formula & symmetry & case & functional & remark & result & lab value \\
\hline
rock-salt InN & Fm-3m & +2.25% shear strain between [110] and [001] & PBEsol & - & calculated bandgap 0.00 eV & InN (phase not stated): band gap 0.7 eV (298 K, low doping, approximate) \\
alpha-GeSe & Pnma & +0.75% uniaxial strain along [001] & LDA & doubtful: it relaxed to a cell whose proportions differ from the given one's by over 8% & electron effective mass m* 0.17 m₀ & - \\